{"formula": "tetragonal intermetallic Nb5Ga3", "sg": "I4/mcm, no. 140", "xc": "PBEsol", "calculated E_gap [eV]": 0.00, "experiment": "band gap = 0 eV (tetragonal, a metal, no gap)"}
{"formula": "monoclinic Be2Ge2As3P", "sg": "C2, no. 5", "xc": "a photovoltaic cell's simulation (drift-diffusion, with HSE06's gap and AMSET on r2SCAN's bands)", "photovoltaic efficiency η under lamplight [%]": 2.01, "fill factor (FF) under the lamp [%]": 52, "J_sc/P_in under the lamp [mA/W]": 181, "open-circuit voltage under lamp illumination [V]": 0.21}
{"formula": "antiperovskite Sr3BiN", "xc": "r²SCAN", "net spin moment [μ_B/atom]": 0.00}
{"formula": "monoclinic niobium boride (NbB3)", "sg": "C2/c, no. 15", "xc": "r²SCAN", "enthalpy of formation [eV atom⁻¹]": -0.52}
{"formula": "orthorhombic cobalt manganese oxide (Co2Mn3O8)", "sg": "Pmn2_1, no. 31", "case": "(010) surface", "xc": "r²SCAN", "IP [eV]": 6.09}
{"formula": "triclinic HgTeO3", "sg": "P-1, no. 2", "xc": "a photovoltaic cell's simulation (drift-diffusion, with HSE06's gap and AMSET on r2SCAN's bands)", "solar cell efficiency [%]": 0.134, "fill factor (FF) under sunlight [%]": 84, "short-circuit current per unit incident power under solar illumination [mA/W]": 1, "PV cell open circuit voltage under solar irradiation [V]": 2.48}
{"formula": "triclinic potassium cobalt oxide (K10Co4O9)", "sg": "P1, no. 1", "xc": "derived from the RPA on the spins' coupling (on r2SCAN+U's orbitals)", "unsigned energy separation between parallel spin alignment and the most energetically favourable other spin arrangement (RPA) [meV per magnetic atom]": 45}
{"formula": "orthorhombic titanium tin oxide (Ti2Sn3O10)", "sg": "Cmm2, no. 35", "xc": "r²SCAN", "mean atomic volume [Å³ per atom]": 11.4}
{"formula": "orthorhombic hafnium gallium germanide (HfGaGe)", "sg": "Cmcm, no. 63", "xc": "r²SCAN", "incompressibility [GPa]": 118}
{"formula": "rhombohedral In2Se2S", "sg": "R3m, no. 160", "xc": "the RPA on formation and cohesion (on r2SCAN's orbitals)", "RPA cohesive energy [eV atom⁻¹]": 3.16}
{"formula": "hexagonal lanthanum beryllium chromium sulfide (La3BeCrS7)", "sg": "P6_3, no. 173", "xc": "HSE06", "calculated E_gap [eV]": 2.16}
{"formula": "orthorhombic intermetallic Y2Al", "sg": "Pnma, no. 62", "case": "without spin polarization", "xc": "r²SCAN", "modulus of rigidity [GPa]": 31, "E [GPa]": 78.6}